Calculated properties

With DFT (r2SCAN), we obtain for Hf₃Nb₂O₁₀ in I4/mmm a mean atomic volume of 10.5 Å3/atom.
With MACE-MPA-0 (machine-learned potential), we obtain for LiInHf2O6 in R3 (-2% uniaxial strain along [0001]) a mean atomic volume of 12.4 Å3/atom.